r²SCAN run on Ag4Al3 in R3m, (11-20) surface, 4.4 Å film finished: surface energy γ = 1.06 J m-2
GGA-PBEsol run on RuPt₅Pd₄ in P4/mmm, tetragonal finished: lowest Γ-point phonon frequency excluding acoustic modes (imaginary reported as negative) = 36.27 cm^-1
DFT-LDA run on (001)-oriented K₂NbCl₂Br₄ surface in C2/m, monoclinic, d_slab = 17.7 Å (remark: doubtful: it includes the strain energy of another functional's geometry) finished: surface energy γ = 0.12 J m-2
HISS run on (112̄0)-oriented SrZnOTe surface in P6₃mc, hexagonal, d_slab = 8.3 Å finished: calculated E_gap = 3.67 eV
GGA-PBEsol run on (110)-oriented Nb₂Rh₃Zn surface in P4/mmm, tetragonal, d_slab = 6.1 Å finished: WF = 4.63 eV
r²SCAN run on (110)-oriented PdAuSn surface in I4mm, tetragonal, d_slab = 12.5 Å finished: DOS near EF (about ±0.2 eV) = 0.288 states/eV per atom
r²SCAN+SOC run on (100)-oriented MgRh₂Zn₂ surface in P4/mbm, tetragonal, d_slab = 3.4 Å finished: surface energy γ = 1.42 J m-2
GGA-PBEsol run on lanthanum orthotantalate (LaTaO₄) in Cmc2₁, orthorhombic, Mo substituting for La, 1 in every 4 substituted (remark: doubtful: differences from other cells or methods may come from unequal k-meshes, smearings or other settings) finished: highest spin magnetic moment among all atomic sites = 1.691 Bohr magnetons
HSE run on Pt₃GeBi₅, (101̄0) thin film, thickness t ≈ 11 Å (ordered-cell indices), As substitution at the outermost Bi sites (remark: doubtful: this k-mesh is coarse for a metal) finished: WF = 4.75 eV
r²SCAN run on LiScIrSb in F-43m, (110) surface, 11.3 Å film finished: surface energy γ = 1.14 J m-2
MS-PBEl run on CoPtCuAl₅, (110) thin film, ca. 8 Å thick, outermost aluminum exchanged for indium finished: WF = 4.19 eV
r²SCAN run on MgPd₂Cu in C2/m, monoclinic, Li substituting for Cu, 1 in every 8 substituted finished: substitutional energy = -0.47 eV
GGA-PBEsol run on Sr₂MgIr₄Sb₃ in P4̄m2, tetragonal finished: DOS near EF (about ±0.4 eV) = 0.515 states/eV per atom
HSE run on PrRuGe in P4/nmm, tetragonal finished: net spin moment = 0.86 μ_B/atom
GGA-PBEsol run on HfNbMn₂ in P4/mmm, tetragonal, W substituting for Nb, 1 in every 8 substituted finished: DOS near EF (about ±0.4 eV) = 0.800 states/eV per atom, spin polarization near the Fermi level = -13.72 %, net magnetic moment of the simulation cell (spin only) = 2.441 Bohr magnetons, highest spin magnetic moment among all atomic sites = 0.241 Bohr magnetons
WC run on Sc3AsS2 in C2/m finished: DOS near EF (about ±0.4 eV) = 0.456 states/eV per atom